Calculated properties

[DFT (PBEsol)] BaSr2Pb3Se4S2 in C2: mean electron effective mass = 0.23 electron masses
[DD-r²SCANH] Ga4NP2As in I-42m: calculated smallest direct gap = 1.592 eV
[mBEEF] Ba2TiSnS6 in Fm-3m: calculated band gap = 0.00 eV
[HSE06 hybrid DFT] AcZn2VN4 in I-42m, under uniaxial strain of +2% in the [001] direction: calculated smallest direct gap = 2.799 eV